Calculations on a (211)-oriented Y2RhAg surface (Fm-3m, #225) with DFT (PBEsol) yield a work function of 3.2 eV.
With DFT (r2SCAN), we obtain for a (102)-oriented Cu3GeSe4 surface (I-42m, #121) a work function of 5.3 eV.
With r²SCAN+rVV10, we obtain for a (015)-oriented CsIn2Sb2 surface (Immm, #71) a work function of 3.4 eV.
With DFT (r2SCAN), we obtain for the (105) surface of Mg4FeRh5 (P4/mmm) a work function of 4.3 eV.